Calculated properties

[RPBE ΔSCF on r2SCAN+rVV10 geometries] adsorbate-free Ir (111) facet, surface Ir atom (bonded to 9 Ir, and to N of the adsorbate; 0.1 Å above the adsorbate-free surface's top heavy atom) beside intact adsorbed MeNH2, coverage 0.98 per nm² (remark: its lab check passed, but had no case like this): Ir 4f7/2 core-level binding energy relative to E_F (calibrated against one experimental peak) = 60.72 eV, binding energy offset of the iridium 4f7/2 photoemission peak from the substrate's own peak = -0.09 eV